Crystal	Theory	Computed Eg^dir [eV]	expt.
zinc-blende GaN	DFT (PBEsol)	1.507	band gap = 3.3 eV (cubic)